Simulation summary

compound, system, functional, remark, result
bare monoclinic ZrO2(-111), "surface Zr atom (bonded to 6 O and H; 1.4 Å below the adsorbate-free surface's top heavy atom) beside intact adsorbed SiH2(NHtBu)2, coverage 0.75 per nm²", HSE06 ΔSCF on r2SCAN+rVV10 geometries, "its lab check passed, but had no case like this; less sure for a transition metal in a compound", zirconium 3d5/2 core-electron binding energy shift (ΔCEBE) from the same level in the substrate 0.01 eV
hydroxylated (0001) surface of hexagonal La2O3 with 10.0 OH groups per nm², "Zr atom (in C7H11NZr; bonded to N and 5 C, and to 3 O of the surface) of the adsorbed product of the step O-H* + O-Zr(C5H5)(NMe2)2* → (O)2Zr(C5H5)(NMe2)* + HNMe2 (earlier: ZrCp(NMe2)3 binds at O-H and loses NMe2 as HNMe2), at a coverage of 0.83/nm²", PBEsol ΔSCF on r2SCAN+rVV10 geometries, "not checked against measurements; one of several forms of this termination; the surface is metastable, as it has a lower form; the product may have lower forms; a little less sure, as it converged slowly; less sure for a transition metal in a compound", shift in Zr 3d5/2 binding energy from Zr bonded to 3 N and 5 C in gas-phase ZrCp(NMe2)3 -1.27 eV
OH-terminated amorphous Al2O3 (7.2 OH nm⁻²), "Zr atom (bonded to 4 N, and to O of the surface) of intact adsorbed Zr(NMe2)4, at a coverage of 0.45/nm²", r2SCAN ΔSCF on r2SCAN+rVV10 geometries, "not checked against measurements; one small patch, and a learned potential made the glass; the surface is metastable, as it has a lower form; at best metastable, as a reacted form is lower; less sure for a transition metal in a compound", core-level binding-energy shift of Zr 3d5/2 with respect to Zr bonded to 4 N in Zr(NMe2)4 vapor 0.63 eV; initial-state part of the Zr 3d5/2 shift (relative to Zr bonded to 4 N in gaseous Zr(NMe2)4) 1.30 eV; final-state (screening) part of the Zr 3d5/2 shift (relative to Zr bonded to 4 N in gaseous Zr(NMe2)4) -0.67 eV
hydroxyl-covered anatase TiO2(001) with a terminal OH density of 4.7 × 10¹⁴ cm⁻², "Zr atom (bonded to 4 Cl, and to 3 O of the surface) of intact adsorbed ZrCl4, at a coverage of 0.78/nm²", PBEsol ΔSCF on r2SCAN+rVV10 geometries, not checked against measurements; the real surface's full reconstruction is left out; less sure for a transition metal in a compound, ΔBE(Zr 3d5/2) vs. gas-phase ZrCl4 (reference Zr bonded to 4 Cl) -1.57 eV